crystal  space group  system  theory  remark  result
Pd5InGe  P4/mmm, no. 123  -  DFT (PBEsol)  -  formation energy -0.51 eV per atom
MgZr4Cu  P4/mmm  -  DFT (r2SCAN)  -  volume 21.3 Å³ per atom
ScCd2BiO6  R3, no. 146  lattice fixed to that of ScZn2BiO6  hybrid DFT (HSE06)  -  calculated band gap 3.32 eV
Be4CdZn3Te8  P3m1  -  DFT (PBEsol)  -  elastic Debye temperature 250.8 K
ZrMoS3Te  P3m1, no. 156  -  r2SCAN+rVV10  -  formation energy -0.97 eV per atom
stannous fluoride (SnF2)  C2/m, no. 12  -  rVV10  -  lowest optical phonon at the zone centre (negative if imaginary) -118.9 cm⁻¹
TiPtSi  F-43m  at 6 GPa  PET-OMAD-S (machine-learned potential)  -  volume 16.1 Å³ per atom
SrPb2Bi  P4/mmm, no. 123  (110)-plane biaxial strain: -0.8%  vdW-DF-C09  -  volume 30.6 Å³ per atom
LaCo2GeSi  I4mm, no. 107  -  DFT (r2SCAN)  -  volume 16.5 Å³ per atom
Sr3Hf3Sb2P4  P-1, no. 2  -  DFT (PBEsol)  -  lowest optical phonon at the zone centre (negative if imaginary) 72.52 cm⁻¹
KAg2SbSe4  I-42m  -1% biaxial strain in the (100) plane  optB88-vdW  doubtful: the gap is so narrow that the bands may be crossed or inverted  calculated smallest direct gap 0.234 eV
Ga7P5Sb2  R3m, no. 160  -  PBEsol+D3(BJ)  doubtful: it includes the strain energy of another functional's geometry  formation energy -0.21 eV per atom
CsRbS2  Imm2  -  DFT (PBEsol)  -  lowest optical phonon at the zone centre (negative if imaginary) 57.47 cm⁻¹; mean electronic relative permittivity 3.096; long-wavelength refractive index (mean over directions) 1.759
TiNbMoCu  F-43m, no. 216  -  SCAN  -  volume 15.5 Å³ per atom
tellurium trioxide (TeO3)  Pnna, no. 52  -  SCAN  doubtful: it includes the strain energy of another functional's geometry  energy relative to the R-3c structure 40.48 meV/atom
ZrPb2  P21/m, no. 11  -  DFT (PBEsol)  -  volume 24.6 Å³ per atom